DFT results

Task: estimate the r²SCAN+rVV10 result for a C atom (bonded to 3 H and N; one of 6 alike) of intact adsorbed HfCp(NMe2)3 on bare, unpassivated amorphous InGaZnO₄ (coverage 0.86 per nm²) (remark: one small patch, and a learned potential made the glass).
Answer: shortest C–H bond 1.08 Å, longest C–H bond length 1.10 Å, bond distance R(C–N) 1.48 Å and height along the surface normal, measured from the adsorbate-free slab's topmost heavy atom 1.2 Å